compound & space group & system & theory & result \\
\hline
SiO2 & I-42d & - & HSE06 & HSE06 BTE lattice thermal conductivity κ_L in the best-conducting direction at 300 K 8.70 W/m·K \\
dirubidium trisulfide & Cmc2_1 & - & r2SCAN+rVV10 & formation energy -1.0 eV atom⁻¹ \\
MgGaAlS4 & I-4 & - & r2SCAN & net magnetic moment μ 0.0 Bohr magnetons per atom \\
Sc3Pd7Si4 & C2/m & - & r2SCAN & cell volume per atom 16 Å3/atom \\
ordered AuIn0.5Ga0.5 & Pmmn & - & r2SCAN, for the best-conducting or the mean polarisation & lowest plasmon energy for the electric field along the most conductive direction or averaged over directions 9.35 eV \\
Nd3InC & Pm-3m & - & PBEsol, harmonic & lowest Γ-point optical phonon frequency (PBEsol, negative if imaginary) 39 1/cm; highest Γ-point phonon frequency without LO-TO splitting (PBEsol) 155 1/cm; lowest cell-doubling zone-boundary phonon frequency from PBEsol (imaginary frequencies given as negative) 24 1/cm; PBEsol minimum phonon frequency ω_min (negative if imaginary, otherwise set to 0) 0 1/cm; upper edge of the PBEsol phonon spectrum 448 1/cm; ⟨ω_ph⟩ from PBEsol 144 1/cm \\
Tb5SnTe5 & C2/m & (001) surface plane & r2SCAN+rVV10 & surface energy per unit area 0.7 J m⁻² \\
Zn2TaN3 & Cmc2_1 & - & Boltzmann equation in the hybrid HSE06 & off-diagonal fraction κ_OD/κ_L at 300 K from phonon Boltzmann transport at the HSE06 level 0.87 %; lattice thermal conductivity anisotropy ratio κ_max/κ_min at 300 K (BTE, HSE06) 1.17; HSE06 Boltzmann-transport lattice thermal conductivity κ_l along the poorest-conducting direction at 300 K 20.49 W/m·K; mean frequency-normalised phonon linewidth at 300 K from HSE06 Boltzmann transport 0.98 %; HSE06 lattice thermal conductivity κ_lat at 300 K, averaged over x, y and z 21.9 W/m·K \\